Mo replacing Si at the (112)[1-10] STGB in C11b WSi2, most stable site, solute coverage of 1 atom per 0.82 nm²
functional: r2SCAN
shortest Mo-Si distance from the solute: 2.40 Å
shortest Mo-W distance from the solute: 2.60 Å
Bader charge of the Mo solute: 0.38 e
Hirshfeld magnetic moment of the Mo solute: 0.00 μB
Voronoi volume of the Mo solute: 16.1 Å³